Calculations on the (100) surface of BaVN3 in Cmcm (4.2 Å film) with DFT (PBEsol) yield an average nearest-neighbour interatomic distance of 1.735 Å, a vertical distance between the film's topmost and bottommost nuclei of 3.592 Å and a smallest interatomic separation of 1.254 Å. Calculations on a film, in (100) orientation, of CaAuZn3 (around 8 angstroms thick, outermost gold swapped out for platinum) with DFT (PBEsol) yield an average nearest-neighbour interatomic distance of 2.614 Å, a height difference Δz between the highest and lowest atoms of 6.492 Å and a substituent–host NN distance in the slab of 2.494 Å. With r2SCAN meta-GGA, we obtain for the (110) surface of B2 ZrCo in No. 221 (6.7 Å slab) (remark: not the ground state) an average nearest-neighbour interatomic distance of 2.689 Å, a vertical distance between the film's topmost and bottommost nuclei of 4.599 Å and a smallest interatomic separation of 2.592 Å. With DFT (PBEsol), we obtain for the (010) surface of LaBiO3 in P21/c (6.3 Å film) an average nearest-neighbour interatomic distance of 2.200 Å, a vertical distance between the film's topmost and bottommost nuclei of 4.693 Å and a smallest interatomic separation of 2.100 Å. With r2SCAN meta-GGA, we obtain for the (001) surface of Ta5Nb6Pd in Immm (6.9 Å film) an average nearest-neighbour interatomic distance of 2.786 Å, a vertical distance between the film's topmost and bottommost nuclei of 4.577 Å and a smallest interatomic separation of 2.751 Å. Calculations on the (110) surface of Ti2InGa in P4/mmm (4.1 Å film) with r2SCAN meta-GGA yield an average nearest-neighbour interatomic distance of 2.808 Å, a vertical distance between the film's topmost and bottommost nuclei of 2.232 Å and a smallest interatomic separation of 2.734 Å. Calculations on the (10-10) surface of SnAs in No. 194 (6.9 Å slab) with r2SCAN meta-GGA yield an average nearest-neighbour interatomic distance of 2.829 Å, a vertical distance between the film's topmost and bottommost nuclei of 5.647 Å and a smallest interatomic separation of 2.828 Å. With r2SCAN meta-GGA, we obtain for the (100) surface of BaIn2Ir4Sn4 in I-42m (10.6 Å film) an average nearest-neighbour interatomic distance of 2.701 Å, a vertical distance between the film's topmost and bottommost nuclei of 9.960 Å and a smallest interatomic separation of 2.559 Å.